First-principles data

Calculations on a neutral Ag vacancy in AgCu4Sn [F-43m] (24-atom cell) with WC yield a density of states within about 0.4 eV of the Fermi level of 0.402 states/eV per atom. Calculations on the Fe_Co defect (site 2 of 2) in Hf3Zr3Co4Si6 [Amm2] (1-in-12 replacement) with r2SCAN yield a density of states within about 0.4 eV of the Fermi level of 0.701 states/eV per atom.